First-principles data

At the ωB97M-V//PBE0-D3(BJ) level, the gas-phase reaction Ru(C2H4)(CO)4 → Ru(CO)4 + C2H4 (remark: this method missed its lab check) shows a free energy change ΔG for the reaction at 700 K, 1 bar of 4 kJ mol⁻¹.